Calculations on platinum palladium arsenide (PtPd5As) (P4/mmm) (-0.75% biaxial strain in the (001) plane) with r2SCAN meta-GGA yield a strain normal to the (001) plane of 0.932 %.
With PET-OMAD-S (machine-learned potential), we obtain for Ag2AuBa3Mg6Pt3 (Fmm2) (+1.5% biaxial strain in the (010) plane) a volume of 24.0 Å³/atom.
Calculations on platinum palladium silicide (PtPdSi2) (P21/m) (+3.6% biaxial strain in the (010) plane, other dimensions held) with optB88-vdW yield a density of states within about 0.2 eV of the Fermi level of 0.286 states/eV per atom, an energy relative to the unstrained cell of 37.47 meV/atom and a mean in-plane stress, positive in tension of 9.695 GPa.
Calculations on Al4BNP4 (R3m) with DFT (PBEsol) yield a formation energy of -0.43 eV/atom.
With M05, we obtain for silver barium cobalt hydride (AgBaCoH6) (F-43m) a calculated band gap of 4.71 eV.
With DFT (PBEsol), we obtain for AgGaSe2 (Pmn21) a density of 5.654 g/cm³ and a mean distance to the nearest neighbour of 2.418 Å. In the lab, AgGaSe2 (chalcopyrite, I-42d) shows a density of 5.7 g/cm³ (298 K).
Calculations on Ta3W2Mo3 intermetallic (Imm2) (+0.5% biaxial strain in the (010) plane) with EAM (force field) yield a volume of 16.6 Å³/atom.
With r2SCAN+D3(BJ), we obtain for C4H12CuN2O4 (P21/c) (at 0.5 GPa) a largest spin moment on one atom of 0.648 μB.